First-principles data

Q: What does DFT (r2SCAN) give for one additional C atom incorporated in an amorphous Ti47N33O20 matrix (in one cell, at the highest saddle of the easiest endless path, with nearby atoms N 1.89, Ti 2.02, N 2.04, Ti 2.08, Ti 2.16, Ti 2.22, Ti 2.58 Å away) (remark: a learned potential made the glass)?
A: The imaginary wavenumber of C with the host held fixed, lowest of its three modes is 390 cm-1, the frequency of the second-lowest of the three carbon vibrational modes with the host held fixed is 548 cm-1 and the highest of the three C vibrational frequencies with host atoms fixed is 725 cm-1.